- TiCoCu2 (space group Pmmm), (110) surface, 8.7 Å film: DFT-PBEsol (remark: doubtful: it includes the strain energy of another functional's geometry) surface energy per unit area 1.94 J/m^2